Computed values

Formula & Space group & System & Theory & a-axis length [Å] & Unit-cell parameter b [Å] & c lattice constant [Å] & Theoretical density [g/cm3] & ⟨d$_{NN}$⟩ [Å] & Shortest bond length from Mg to its first coordination sphere [Å] \\
\hline
orthorhombic MgPtTiO$_4$ & Imma & -2% uniaxial strain along [001] & GGA-PBEsol & 5.737 & 5.954 & 9.652 & 6.675 & 1.991 & 1.992 \\